Calculated properties

We ran PBEsol on Ca2Pt3Cu (R-3m) and found that its average DOS within approximately ±0.4 eV of the Fermi level is 0.507 states/eV per atom.
When MgGa5 (C2/m) is calculated with PBEsol, the bulk modulus K is 58 GPa.
We ran SOGGA on Sc6Ir3RhCu2 (Cm) (remark: doubtful: it includes the strain energy of another functional's geometry) and found that its enthalpy of formation is -0.7 eV/atom.
We ran HISS on the (110) surface plane of TiPd (P4/mmm) (21.7 Å slab) and found that its WF is 3.9 eV.